Computed values

[PBEsol] Pd5PtGeSi2 in Amm2, orthorhombic: a = 3.544 Å, unit cell dimension b = 11.14 Å, c = 6.534 Å, density ρ = 11.02 g/cm³, mean nearest-neighbour distance = 2.452 Å
[r2SCAN] AgCuGeS2Te in Cm, monoclinic, (010) plane strained biaxially by +3%: a = 13.38 Å, unit cell dimension b = 3.930 Å, c = 6.013 Å, density ρ = 5.065 g/cm³, mean nearest-neighbour distance = 2.377 Å, minimum first-shell coordination distance d_min of Ge = 2.231 Å
[r2SCAN] B11 TiAg in P4/nmm: a = 2.898 Å, c = 8.157 Å, density ρ = 7.548 g/cm³, mean nearest-neighbour distance = 2.843 Å; vs expt.: a = 4.11 Å (tP4)
[r2SCAN] InTi2 in Cmcm, orthorhombic, (001) plane strained biaxially by -0.75%: a = 3.110 Å, unit cell dimension b = 14.44 Å, c = 4.858 Å, density ρ = 6.410 g/cm³, mean nearest-neighbour distance = 2.793 Å, minimum first-shell coordination distance d_min of In = 2.857 Å